Simulation summary

compound  space group  theory  remark  result
Cu₃Mn₅  P4/mmm, No. 123  r²SCAN  the magnetic order is undecided  maximum local moment m_max 3.80 μB; saturation magnetization 0.42 T; abs(P(EF)) 21 %; ferromagnetic stabilization energy relative to the lowest competing magnetic order -157 meV per magnetic atom
AgCo(SeO4)2  C2/m  r2SCAN+U  -  maximum local moment m_max 2.62 μB; saturation magnetization 0.00 T; ferromagnetic stabilization energy relative to the lowest competing magnetic order -28 meV per magnetic atom
Pb2RhOsO6  C2/m  r²SCAN  -  maximum local moment m_max 1.17 μB; saturation magnetization 0.00 T; ferromagnetic stabilization energy relative to the lowest competing magnetic order -15 meV per magnetic atom
ZnCuBaF₇  P2₁/m, No. 11  r²SCAN  -  maximum local moment m_max 1.20 μB; saturation magnetization 0.00 T; ferromagnetic stabilization energy relative to the lowest competing magnetic order -5.4 meV per magnetic atom
KCo3Os4O12  Im-3  r²SCAN  -  maximum local moment m_max 2.05 μB; saturation magnetization 0.00 T; abs(P(EF)) 99 %
CrIrSi2  Pnma  r²SCAN  -  maximum local moment m_max 3.21 μB; saturation magnetization 0.65 T; abs(P(EF)) 20 %; ferromagnetic stabilization energy relative to the lowest competing magnetic order 17 meV per magnetic atom
TiFeBa₃N₄  C2/m, No. 12  r²SCAN  -  maximum local moment m_max 2.50 μB; saturation magnetization 0.00 T; ferromagnetic stabilization energy relative to the lowest competing magnetic order -423 meV per magnetic atom
Mn3SiSe5  P21  r2SCAN+rVV10  -  maximum local moment m_max 4.39 μB; saturation magnetization 0.00 T; ferromagnetic stabilization energy relative to the lowest competing magnetic order -111 meV per magnetic atom